DFT results

formula	space group	system	theory	remark	result
B₆P₅As	Cm	-	mBEEF	-	theoretical widest gap near the Fermi level 1.522 eV; theoretical gap between filled and empty levels 1.522 eV
Au4In4SnBi3	Pm	-	GGA-PBEsol	-	bulk modulus 60 GPa
Fe₂CoGaC	P2/m	S_C, 1-in-6 replacement	GGA-PBEsol	-	density of states within about 0.4 eV of the Fermi level 0.950 states/eV per atom; spin polarisation near the Fermi level -30.00 %; net spin moment of the cell 12.73 μB; largest spin moment on one atom 1.419 μB
Ti₄WAl₂C₃	R3m	-	optB86b-vdW	-	density of states within about 0.4 eV of the Fermi level 0.356 states/eV per atom
CsNaPbF₆	P312	-	HSE	-	theoretical widest gap near the Fermi level 5.916 eV; theoretical gap between filled and empty levels 5.916 eV
TaNbAgS₄	-	neutral Ag_Nb in a sheet, 28-atom supercell, referenced to the pure elements	optB88-vdW	doubtful: it includes the strain energy of another functional's geometry	defect formation energy 4.66 eV
Ca₃Mg₃In₈	C2/m	neutral V_Ca (17-fold site), 28 atoms per supercell	r²SCAN	-	mean outward shift of the defect site's first shell of neighbours -0.022 Å; largest shift of a host atom 0.111 Å
BaHOCl	Pnma	-	evGW0@r2SCAN	-	theoretical widest gap near the Fermi level 7.746 eV; theoretical gap between filled and empty levels 7.746 eV